First-principles data

r²SCAN ΔSCF run on low-density a-InGaZnO4 model with ρ = 5.24 g·cm⁻³, metal with a share of the trapped electrons at interstitial H (charge -1; with two electrons trapped on metals) (remark: not checked against measurements; a learned potential made the glass; most sites include a lasting rearrangement of the glass; most sites are probably less stable than at charge +1) finished: 1σ spread of the Ga 2p core-level binding-energy shift over 10 sites where that atom is Ga = 0.19 eV
HSE06 ΔSCF on r²SCAN geometries run on amorphous In-Ga-Zn oxide (In:Ga:Zn = 2:1:1), metal atom (of those within 4 Å) whose 1s level changes most at interstitial H (charge +1) (remark: not checked against measurements; a learned potential made the glass) finished: 1σ spread of the Ga 2p core-level binding-energy shift over 4 sites where that atom is Ga = 0.22 eV
r²SCAN ΔSCF run on a-In–Ga–Zn–O with cation ratio In:Ga:Zn = 4:2:3, nearest metal to an H on metal at an O vacancy holding one H (charge -1; with two electrons trapped on metals) (remark: not checked against measurements; a learned potential made the glass; some sites may ionize in a larger cell; some sites include a lasting rearrangement of the glass; most sites are probably less stable than at charge +1) finished: 1σ spread of the Ga 2p core-level binding-energy shift over 5 sites where that atom is Ga = 0.13 eV
LAK ΔSCF on r²SCAN geometries run on a-In–Ga–Zn–O with cation ratio In:Ga:Zn = 1:4:1, metal atom (of those within 4 Å) whose 1s level changes most at an O vacancy (charge +2) (remark: not checked against measurements; a learned potential made the glass; some sites include a lasting rearrangement of the glass) finished: 1σ spread of the Ga 2p core-level binding-energy shift over 6 sites where that atom is Ga = 0.29 eV
HSE06 ΔSCF on r²SCAN geometries run on a-In–Ga–Zn–O with cation ratio In:Ga:Zn = 1:3:2, metal atom (of those within 4 Å) whose 1s level changes most at interstitial H (charge +1) (remark: not checked against measurements; a learned potential made the glass) finished: 1σ spread of the Ga 2p core-level binding-energy shift over 8 sites where that atom is Ga = 0.26 eV, 1σ spread of the Zn 2p core-level binding-energy shift over 10 sites where that atom is Zn = 0.33 eV
r²SCAN ΔSCF run on a-In–Ga–Zn–O with cation ratio In:Ga:Zn = 1:1:2, nearest metal to an H on metal at an O vacancy holding one H (charge +1) (remark: not checked against measurements; a learned potential made the glass; some sites include a lasting rearrangement of the glass) finished: 1σ spread of the Ga 2p core-level binding-energy shift over 5 sites where that atom is Ga = 0.22 eV, 1σ spread of the Zn 2p core-level binding-energy shift over 9 sites where that atom is Zn = 0.25 eV
r²SCAN ΔSCF run on amorphous indium-gallium oxide (3:1 In:Ga), metal atom (of those within 4 Å) whose 1s level changes most at an O vacancy (charge +2) (remark: not checked against measurements; a learned potential made the glass; some sites include a lasting rearrangement of the glass) finished: 1σ spread of the Ga 2p core-level binding-energy shift over 4 sites where that atom is Ga = 0.47 eV, 1σ spread of the In 3d core-level binding-energy shift over 12 sites where that atom is In = 0.26 eV
r²SCAN ΔSCF run on amorphous In-Ga oxide (In:Ga = 1:5), metal atom (of those within 4 Å) whose 1s level changes most at interstitial H (charge +1) (remark: not checked against measurements; a learned potential made the glass; some sites include a lasting rearrangement of the glass) finished: 1σ spread of the Ga 2p core-level binding-energy shift over 7 sites where that atom is Ga = 0.29 eV